Simulation summary

At the HSE06 on r2SCAN geometries level, an O atom (bonded to 1 Ga and 2 Zn; 3.88 Å from the defect) at an O vacancy holding two H (charge 0; as two H on metals; the missing O was bonded to 2 In and 1 Zn; nearest metals In at 2.0 Å, In at 2.4 Å, Zn at 3.2 Å, Ga at 3.3 Å and Ga at 3.6 Å) in non-crystalline InGaZnO$_{4}$ (remark: such values missed their lab check; a learned potential made the glass) shows a ¹⁷O C_Q of 4.64 MHz.